[PBEsol] Pd2Tl3 [P-3m1]: lowest zone-centre optic mode frequency (negative when imaginary) = 62.19 cm^-1
[PBEsol] NbHfCN [Pmma]: lowest zone-centre optic mode frequency (negative when imaginary) = 136.0 cm^-1, electron-phonon interaction constant lambda = 0.523, electron mean free path (EMFP) at 300 K = 5.740 nm
[PET-MAD-S 1.6+D3(BJ) (machine-learned potential)] ordered In0.8Al0.2As0.8Sb0.2 [R3m], under +0.75% shear between [1-100] and [11-20]: lowest zone-centre optic mode frequency (negative when imaginary) = 29.83 cm^-1
[rVV10] Ga2TeS [P63mc], at 4 GPa: lowest zone-centre optic mode frequency (negative when imaginary) = 26.82 cm^-1
[HSE06] dicobalt carbide [Pnnm], uniaxially strained by +1.2% along [100]: lowest zone-centre optic mode frequency (negative when imaginary) = 136.1 cm^-1
[PBEsol] Sn2Al3CuZr3 [P-62m]: lowest zone-centre optic mode frequency (negative when imaginary) = 100.1 cm^-1
[HSE06] Zn2PtNiSr [Cmcm]: lowest zone-centre optic mode frequency (negative when imaginary) = 50.39 cm^-1
[r²SCAN] eta-Sn4Au [Ccce], uniaxially strained by -1.6% along [001]: lowest zone-centre optic mode frequency (negative when imaginary) = 33.00 cm^-1